[DFT (r2SCAN)] NiPd3Se8 in C2/m, freestanding sheet, 2L: vacuum work function = 5.15 eV
[vdW-DF] Ir2Lu2O7 pyrochlore, point defect N_{O} (next to 4 Lu), sublattice concentration 1/28: D(E) averaged from about 0.4 eV below to about 0.4 eV above EF = 0.463 states/eV per atom
[rev-vdW-DF2] Nb2TaC2 in R-3m, (11-20) facet, 7.8 Å thick: D(E) averaged from about 0.2 eV below to about 0.2 eV above EF = 0.643 states/eV per atom
[PBEsol+D3(BJ)] MgKSbBr4Cl2 in C2 (remark: doubtful: it relaxed to a cell whose proportions differ from the given one's by over 8%): V/N = 29.3 A^3/atom
[DFT-PBEsol] Ni2Pd2GeSi in P4mm, point defect Vac_{Pd}^× (next to 4 Ge, 4 Ni, 4 Pd and 1 Si), 24-atom host supercell, chemical potentials taken from the elemental phases: defect formation enthalpy ΔHf = 1.77 eV
[TASK] GaYI4 in C2/m, freestanding sheet, 3L: electron affinity χ = 3.18 eV
[r2SCAN+SOC] RuBe2 in P6_3/mmc, (10-10) facet, 11.2 Å thick (remark: doubtful: it includes the strain energy of another functional's geometry): surface formation energy = 3.07 J m⁻²
[optB88-vdW] Pd2LuSi2 in I4/mmm, point defect Pd_{i}^×, supercell of 25 atoms: D(E) averaged from about 0.4 eV below to about 0.4 eV above EF = 0.446 states/eV per atom
[mBEEF] Sn4IrRh3Ba2 in P-4m2, point defect Sb_{Sn} (site 2 of 3), sublattice concentration 1/16: D(E) averaged from about 0.4 eV below to about 0.4 eV above EF = 0.606 states/eV per atom
[hybrid DFT (HSE06)] Sc2MnRh3 in P-3m1, (11-20) surface, 8.8 Å film: magnetization M = 0.80 μ_B/atom
[DFT (r2SCAN)] K2LaO6At in Fm-3m, (110) surface, 6.1 Å film: surface formation energy = 0.95 J m⁻²
[DFT (r2SCAN)] PtRhScMg in F-43m, (110) facet, 4.5 Å thick: D(E) averaged from about 0.2 eV below to about 0.2 eV above EF = 0.321 states/eV per atom